r²SCAN+rVV10 gives Pnma Sb2Se3(100) on I-4 ZnGa2Te4(100) a work of separation per unit area of 0.22 J/m^2, a shortest distance across the interface of 3.34 Å and an interfacial dipole energy of 0.25 eV.
r²SCAN+rVV10 predicts that rhombohedral RbLaSe₂ (10-11) covered by cubic PbS (100) has a work of separation per unit area of 0.43 J/m^2, a shortest distance across the interface of 2.83 Å and an interfacial dipole energy of 0.66 eV.
r²SCAN+rVV10 gives rhombohedral Pt₃Te₄ (0001) covered by tetragonal PaAs₂ (001) a work of separation per unit area of 0.71 J/m^2, a shortest distance across the interface of 2.75 Å and a CPD of -0.07 eV.
r²SCAN+rVV10 gives hexagonal Nb₄AlC₃ (0001) covered by monoclinic HfTe₃ (001) a work of separation per unit area of 2.18 J/m^2, a shortest distance across the interface of 2.71 Å and a CPD of 0.39 eV.
r²SCAN+rVV10 predicts that trigonal SrSb₂O₆ (10-11) covered by cubic RuAl (110) (remark: this method failed a lab check: work of separation) has a work of separation per unit area of 2.02 J/m^2.
r²SCAN+rVV10 predicts that InSe (0001) [P6₃/mmc] covered by β-BaCu₄S₃ (010) has a work of separation per unit area of 0.35 J/m^2, a shortest distance across the interface of 3.43 Å and an interfacial dipole energy of -1.17 eV.
r²SCAN+rVV10 gives orthorhombic V₂MoO₈ (010) covered by fluorite-type HgF₂ (110) a work of separation per unit area of 1.16 J/m^2, a shortest distance across the interface of 1.88 Å and an interfacial dipole energy of -0.51 eV.
r²SCAN+rVV10 gives hexagonal InGaO₃ (10-10) covered by hexagonal Hf (10-11) (remark: this method failed a lab check: work of separation) a work of separation per unit area of 4.57 J/m^2.
r²SCAN+rVV10 gives ZrO₂ (−111) (baddeleyite structure) with a Cu (001) overlayer (remark: this method failed a lab check: a work of adhesion's change between two substrates) an interface separation energy of 1.06 J/m^2, a Wad (capped at 2γ_metal) of 1.06 J/m^2 and a contact angle of 118 deg. Measurements on Cu on ZrO2 find a work of adhesion of 0.65 J/m² (liquid metal).
r²SCAN+rVV10 gives orthorhombic GeAsSe (001) covered by CsCl-type YbIn (100) (remark: this method failed a lab check: work of separation) a work of separation per unit area of 2.27 J/m^2.
r²SCAN+rVV10 predicts that Pm-3n Mo3Si(110) on I-43d Cu15Si4(110) has a work of separation per unit area of 4.56 J/m^2, a shortest distance across the interface of 2.48 Å and a CPD of -0.53 eV.
r²SCAN+rVV10 predicts that cubic GeTe (100) covered by cubic LuS (100) (remark: this method failed a lab check: work of separation) has a work of separation per unit area of 1.03 J/m^2.
r²SCAN+rVV10 predicts that F-43m CuBr(110) on F-43m SiGe(110) has a work of separation per unit interface area of 1.17 J/m^2, a minimum film–substrate interatomic distance of 2.20 Å and a dipole at the interface of -0.03 eV.
r²SCAN+rVV10 gives orthorhombic SrSnO₃ (001) covered by monoclinic Pt₅Se₄ (001) (remark: this method failed a lab check: work of separation) a work of separation per unit area of 0.76 J/m^2.
r²SCAN+rVV10 predicts that α-CdP₂ (100) covered by hexagonal GaN (11-20) has a work of separation per unit area of 0.98 J/m^2, a shortest distance across the interface of 2.35 Å and an interfacial dipole energy of 0.50 eV.
r²SCAN+rVV10 gives β-SiB₃ (100) covered by cubic Sc₃InN (100) (remark: this method failed a lab check: work of separation) a work of separation per unit area of 3.36 J/m^2.